HfTiSi₄ (010) (space group Amm2), 7.2 Å thin film
functional: PBE
density of states within about 0.2 eV of the Fermi level: 0.656 states/eV per atom

hafnium(IV) telluride (space group P3̄m1)
functional: PBEsol
density of states within about 0.2 eV of the Fermi level: 0.296 states/eV per atom
mean Fermi velocity: 5.290 10⁵ m/s

Ti2Ga (space group P63/mmc), (10-10) surface, 11.6 Å film
functional: LDA (VWN)
density of states within about 0.2 eV of the Fermi level: 1.494 states/eV per atom

NiIn₂ (100) (space group I4/mcm), 9.5 Å thin film
functional: PBEsol
remark: doubtful
density of states within about 0.2 eV of the Fermi level: 0.460 states/eV per atom

VNbO₄ (100) (space group P4̄2₁m), 9.4 Å thin film
functional: PBEsol
density of states within about 0.2 eV of the Fermi level: 0.420 states/eV per atom
spin polarisation near the Fermi level: 92.84 %
largest spin moment on one atom: 1.344 μB

ZrPtSb₂Br₂ (space group Pm), 2D sheet, 2L
functional: r2SCAN+rVV10
remark: doubtful: the cells may differ in a second way, such as a distortion that only some of them made, so their differences needn't come from the stated change
density of states within about 0.2 eV of the Fermi level: 0.510 states/eV per atom

PdAuSn₈ (010) (space group C222), 5.9 Å thin film
functional: PBE
remark: doubtful
density of states within about 0.2 eV of the Fermi level: 0.199 states/eV per atom

LaAlGe (space group I41md), (110) surface, 7.7 Å film
functional: PBEsol
density of states within about 0.2 eV of the Fermi level: 0.503 states/eV per atom

Pd₂GeSi (100) (space group Pmn2₁), 5.2 Å thin film
functional: PBE
density of states within about 0.2 eV of the Fermi level: 0.386 states/eV per atom

Ti₂Mo₂CN (space group I4̄m2)
functional: LDA
density of states within about 0.2 eV of the Fermi level: 0.796 states/eV per atom

MoGeSi (110) (space group I4mm), 9.1 Å thin film
functional: PBE
density of states within about 0.2 eV of the Fermi level: 0.516 states/eV per atom

VSnSe4 (space group C2/m)
functional: LDA
density of states within about 0.2 eV of the Fermi level: 0.601 states/eV per atom
spin polarisation near the Fermi level: 31.93 %
largest spin moment on one atom: 0.903 μB